| Crystal | Space group | Case | Theory | Remark | Result |
|---|---|---|---|---|---|
| 2H-Si | - | +0.8% uniaxial strain along [11-20] | rSCAN | - | strain energy 0.720 meV/atom; uniaxial stress (tension positive) 1.437 GPa |
| Ag3 Fe1 | Pm-3m, cubic | - | PBEsol | not the ground state | V/N 16 A^3/atom |